First-principles data

mBEEF gives MgTiCl6 in P3 (remark: doubtful: it includes the strain energy of another functional's geometry) an energy of formation of -1.80 eV per atom.

r²SCAN gives ordered Cd₀.₇₅Zn₀.₂₅Se in C2/m an energy of formation of -0.60 eV per atom.

GGA-PBEsol gives Ba₃Sr₂CaO₆ in C2 an energy of formation of -2.73 eV per atom.

HSE06 predicts that SrIn2SnO6 in R-3 has an energy of formation of -1.95 eV per atom.

mBEEF gives LiIr₂CuO₆ in R3 an energy of formation of -0.93 eV per atom.

SevenNet-l3i5+D3(BJ) (machine-learned potential) gives LaSrO2Br in I4mm an energy of formation of -3.05 eV per atom.

HSE06 predicts that SrCu in Pm-3m has an energy of formation of 0.06 eV per atom.

rev-vdW-DF2 predicts that HfPt₃Se₆Te₂ in P3m1 has an energy of formation of -0.59 eV per atom.

GGA-PBEsol predicts that Pd₅Cu₃ in P4/mmm has an energy of formation of -0.08 eV per atom.

PET-OMAD-S (machine-learned potential) predicts that ScTiP₂ in P4/mmm has an energy of formation of -1.34 eV per atom.

r2SCAN+D3(BJ) predicts that C₅H₈Se₃ in C2/c has an energy of formation of -0.01 eV per atom.

r²SCAN predicts that Hg₇Se₆Te in R3m has an energy of formation of -0.23 eV per atom.

BEEF-vdW predicts that C₁₆H₂₈N₂S₂Zn in C2 has an energy of formation of -0.14 eV per atom.

GGA-PBEsol gives Rb₂PbCl₄ in C2/m an energy of formation of -1.64 eV per atom.

SevenNet-0 (machine-learned potential) predicts that W2ReTe4Se2 in P3m1 (remark: doubtful: it includes the strain energy of another functional's geometry) has an energy of formation of -0.14 eV per atom.

GGA-PBEsol predicts that Cr3Ru4Zn in R-3m has an energy of formation of 0.13 eV per atom.

rSCAN predicts that SrHfSe₃ in Cmcm (remark: doubtful: it includes the strain energy of another functional's geometry) has an energy of formation of -1.80 eV per atom.

HSE06 predicts that Y₃Pd₂Al₇ in R-3m (remark: doubtful: it includes the strain energy of another functional's geometry) has an energy of formation of -0.82 eV per atom.

r²SCAN gives Ti2Fe2RhPdAl2 in P-4m2 (remark: doubtful) an energy of formation of -0.62 eV per atom.

WC gives Cd2BiCl in R3m an energy of formation of -0.17 eV per atom.

r²SCAN predicts that Sb₂AsBi in I-42d has an energy of formation of 0.20 eV per atom.

PET-OMAD-S (machine-learned potential) predicts that PbCd2Se3 in C2/c has an energy of formation of -0.48 eV per atom.

HSE06 gives Ni₂AuTe₆ in P-31m an energy of formation of -0.17 eV per atom.

r²SCAN predicts that Mg2Al2ZnS6 in C2/m has an energy of formation of -1.28 eV per atom.